cation-codoped polar orthorhombic HfO2 containing La (6.25% of cation sites) and Ta (6.25% of cation sites), zero stress, one Hf28La2Ta2O64 SQS supercell, best unconstrained minimum-energy path found for switching 32 f.u. by r2SCAN+rVV10 (remark: the saddle is unconfirmed) => volume per cation at the transition state 33.70 Å^3, calculated E_gap (at the transition state) 4.13 eV
cation-codoped polar orthorhombic ZrO2 containing Y (6.25% of cation sites) and Ta (6.25% of cation sites), (001) film with εxx = εyy = -2% in the film plane, one Zr28Y2Ta2O64 SQS supercell, all polar units switched together via the tetragonal phase by r2SCAN+rVV10 => volume per cation at the transition state 33.16 Å^3, calculated E_gap (at the transition state) 4.24 eV
Al0.83Sc0.17N, layered hexagonal, buckling suppressed by constraint, In dopant on 16.7% of cation sites, zero stress, one Al32Sc8In8N48 special quasirandom structure (SQS) by r2SCAN+rVV10 => cell volume per cation 22.30 Å^3, axial ratio c/a 1.277
antipolar orthorhombic ZrO2 (space group Pbca) with substitutional calcium at 3.12% of cation sites, charge-compensating vacancies at 1.56% of O sites and uncompensated vacancies at another 1.56% of O sites, zero stress, one Zr31CaO62 special quasirandom structure (SQS) by r2SCAN+rVV10 => cell volume per cation 33.74 Å^3
La-doped wurtzite Al0.75Sc0.25N with La on 16.7% of cation sites, (0001) film, biaxial strain ε = -1%, one quasi-random cation arrangement in an Al28Sc12La8N48 cell by r2SCAN+rVV10 => cell volume per cation 25.27 Å^3, axial ratio c/a 1.580, average internal parameter u 0.3882, mean in-plane stress (tensile positive) -2.3 GPa
wurtzite Al0.67Sc0.33N with substitutional Be (4.17% of cations) and substitutional O (4.17% of anions), zero stress, one Al30Sc16Be2N46O2 special quasirandom structure (SQS) by r2SCAN+rVV10 => cell volume per cation 22.88 Å^3, axial ratio c/a 1.522, average internal parameter u 0.3944
In-doped wurtzite Al0.75Sc0.25N with In on 12.5% of cation sites, zero external stress, single Al30Sc12In6N48 SQS cell, concerted ferroelectric switching via layered hexagonal geometry by r2SCAN+rVV10 => volume per cation at the transition state 22.48 Å^3, axial ratio c/a at the transition state 1.278, calculated E_gap (at the transition state) 2.37 eV
wurtzite Al0.75Sc0.25N with Zr on 6.25% of the cation sites and compensating vacancies on 2.08% of the cation sites, (0001) film at -2% biaxial strain, one quasi-random Al32Sc12Zr3N48 cell by r2SCAN+rVV10 => cell volume per cation 22.51 Å^3, axial ratio c/a 1.571, average internal parameter u 0.3935, mean in-plane stress (tensile positive) -6.6 GPa
polar orthorhombic (Pca21) Hf0.5Zr0.5O2 with Y on 3.12% of the cation sites and Ta on 3.12% of the cation sites, stress-free, one quasi-random Hf15Zr15YTaO64 cell by r2SCAN+rVV10 => cell volume per cation 33.59 Å^3, average anion off-centering along the polar direction, relative to the fluorite sites 0.287 Å
antipolar Pbca-ZrO2 with 12.5% of the host cations replaced by ytterbium and 3.12% of the oxygen sites left vacant to compensate, zero stress, one Zr28Yb4O62 special quasirandom structure (SQS) by r2SCAN+rVV10 => cell volume per cation 34.23 Å^3
Ga-doped wurtzite Al0.67Sc0.33N with Ga on 8.33% of cation sites, (0001) film, 0% biaxial strain, one Al28Sc16Ga4N48 SQS, lowest-barrier unconstrained switching path found, 48 f.u. by r2SCAN+rVV10 => volume per cation at the transition state 23.37 Å^3, axial ratio c/a at the transition state 1.549, calculated E_gap (at the transition state) 3.41 eV
calcium- and vanadium-codoped wurtzite AlN, with 8.33% and 4.17% of cation sites occupied, respectively, zero stress, one Al42Ca4V2N48 special quasirandom structure (SQS) by r2SCAN+rVV10 => cell volume per cation 21.77 Å^3, axial ratio c/a 1.587, average internal parameter u 0.3840